Simulation summary

With r2SCAN-D4//ωB97X-D3(BJ), we obtain for the reactant complex of the gas-phase protolysis Ru(acac)3 + HCl → Ru(acac)2Cl + Hacac (doublet; Hacac: acetylacetone (enol), acac: acetylacetonate) (remark: not checked against measurements) a ΔH(298 K) relative to separated reactants of -36.7 kJ/mol.